First-principles data

Task: estimate the PBEsol result for Pb₃SeO₄I₂ in Amm2 (remark: without LO-TO splitting).
Answer: highest-frequency Γ mode without LO–TO splitting 568 cm⁻¹

Q: What does WC give for Sc2O in I41/amd?
A: The calculated energy band gap is 0.00 eV.

Q: What does PBEsol give for Hf₂PbC MAX phase (-0.75% (0001) biaxial strain) (remark: without LO-TO splitting)?
A: The highest-frequency Γ mode without LO–TO splitting is 609 cm⁻¹.

Q: What does r2SCAN give for Be₄Se₃O in P4̄3m ([110] axis strained uniaxially by -1%)?
A: The static dielectric constant ε0 is 9.7.